With rVV10, we obtain for Mg7Zn (No. 187) (uniaxial strain ∥ [1-100]: -0.5%) (remark: doubtful) a near-Fermi-level density of states (DOS, window half-width ≈ 0.2 eV) of 0.342 states/eV per atom.
Calculations on iridium(IV) sulfide (No. 136) with LDA (VWN) yield a near-Fermi-level density of states (DOS, window half-width ≈ 0.2 eV) of 0.965 states/eV per atom.
Calculations on In6Rh2Pt (No. 164) with SCAN yield a near-Fermi-level density of states (DOS, window half-width ≈ 0.2 eV) of 0.482 states/eV per atom.
With HSE06, we obtain for ScNi4Li (No. 216) (at the lattice parameters of ScNi4Cu) (remark: doubtful: the average over energy may be far from the value at the Fermi level itself, and can even change the other way) a near-Fermi-level density of states (DOS, window half-width ≈ 0.2 eV) of 0.504 states/eV per atom.
With GGA-PBEsol, we obtain for InB3NP3 (Pm) (at 9 GPa) a near-Fermi-level density of states (DOS, window half-width ≈ 0.2 eV) of 0.202 states/eV per atom.
Calculations on NiCuCl6 (No. 148) with r2SCAN-L yield a near-Fermi-level density of states (DOS, window half-width ≈ 0.2 eV) of 1.025 states/eV per atom.
Calculations on ZrWS3Se (No. 6) (uniaxial strain ∥ [001]: +1.5%) with HSE06 yield a near-Fermi-level density of states (DOS, window half-width ≈ 0.2 eV) of 0.275 states/eV per atom.
With HSE12s, we obtain for ScPt2Zn (No. 225) a near-Fermi-level density of states (DOS, window half-width ≈ 0.2 eV) of 0.384 states/eV per atom and a Fermi velocity averaged over the Fermi surface of 8.951 10⁵ m/s.
Calculations on UPt (No. 63) (biaxial ε∥ = +3.6%, (001) plane) with GGA-PBEsol yield a near-Fermi-level density of states (DOS, window half-width ≈ 0.2 eV) of 2.190 states/eV per atom, a Fermi velocity averaged over the Fermi surface of 1.530 10⁵ m/s, a spin polarization near EF of 24.63 %, a strain energy Es of 30.03 meV/atom and a mean in-plane normal stress in the tension-positive convention of 5.875 GPa.
With AM05, we obtain for Ti2V3Rh (R-3m) (on the lattice of Hf2V3Rh) a near-Fermi-level density of states (DOS, window half-width ≈ 0.2 eV) of 0.715 states/eV per atom.
Calculations on Zr5S4 (I4/m) (-0.75% biaxial strain in the (001) plane) with r²SCAN yield a near-Fermi-level density of states (DOS, window half-width ≈ 0.2 eV) of 0.668 states/eV per atom, a strain energy Es of 1.183 meV/atom and a mean in-plane normal stress in the tension-positive convention of -1.251 GPa.
Calculations on plutonium diselenide (No. 129) with GGA-PBEsol yield a near-Fermi-level density of states (DOS, window half-width ≈ 0.2 eV) of 2.112 states/eV per atom, a spin polarization near EF of 93.04 % and a highest spin moment of any atom of 4.783 μB.
With LDA, we obtain for Mg2Co2Si (No. 127) a near-Fermi-level density of states (DOS, window half-width ≈ 0.2 eV) of 0.697 states/eV per atom.
With GGA-PBEsol, we obtain for Ti2AlC MAX phase a near-Fermi-level density of states (DOS, window half-width ≈ 0.2 eV) of 0.335 states/eV per atom.
With r2SCAN+rVV10, we obtain for SrLuFe2O5 (No. 123) a near-Fermi-level density of states (DOS, window half-width ≈ 0.2 eV) of 0.236 states/eV per atom, a spin polarization near EF of -61.07 % and a highest spin moment of any atom of 3.612 μB.
Calculations on Ru2CuAl3 (No. 123) with HSE06 yield a near-Fermi-level density of states (DOS, window half-width ≈ 0.2 eV) of 0.202 states/eV per atom.
With GGA-PBEsol, we obtain for YGa3 (Pm-3m) (-1% biaxial strain in the (001) plane) a near-Fermi-level density of states (DOS, window half-width ≈ 0.2 eV) of 0.403 states/eV per atom, a Fermi velocity averaged over the Fermi surface of 7.525 10⁵ m/s, a strain energy Es of 2.402 meV/atom and a mean in-plane normal stress in the tension-positive convention of -1.812 GPa.
With OFR2, we obtain for SrMgNi2Si2 (No. 164) a near-Fermi-level density of states (DOS, window half-width ≈ 0.2 eV) of 0.454 states/eV per atom.
Calculations on ZrHfGa4 (No. 191) with HSE12 yield a near-Fermi-level density of states (DOS, window half-width ≈ 0.2 eV) of 0.122 states/eV per atom.
Calculations on RhPd7 (No. 225) with HSE06 yield a near-Fermi-level density of states (DOS, window half-width ≈ 0.2 eV) of 0.996 states/eV per atom.
Calculations on ZrTi2PdSi4 (No. 6) (biaxial ε∥ = +0.8%, (010) plane) with AM05 yield a near-Fermi-level density of states (DOS, window half-width ≈ 0.2 eV) of 0.464 states/eV per atom.
With BEEF-vdW, we obtain for Ga4NAs3 (No. 25) a near-Fermi-level density of states (DOS, window half-width ≈ 0.2 eV) of 0.032 states/eV per atom.
With rMS-RPBEl, we obtain for NbCrN (P4/nmm) (+1% uniaxial strain along [110], other dimensions held) a near-Fermi-level density of states (DOS, window half-width ≈ 0.2 eV) of 0.373 states/eV per atom, a strain energy Es of 2.170 meV/atom and an applied uniaxial stress (σ > 0 for tension) of 6.570 GPa.
Calculations on MnPt5Sb (No. 123) with LDA yield a near-Fermi-level density of states (DOS, window half-width ≈ 0.2 eV) of 0.452 states/eV per atom, a spin polarization near EF of 46.28 %, a Hill-averaged shear modulus GH of 81.10 GPa, a Young's modulus (Voigt–Reuss–Hill average) of 216.8 GPa, a single-crystal elastic constant C11 of 304.3 GPa and a single-crystal elastic constant C12 of 185.3 GPa.